{"formula": "CSi7", "sg": "Pm", "xc": "PET-OMAD-S (machine-learned potential)", "bulk elastic modulus [GPa]": 102}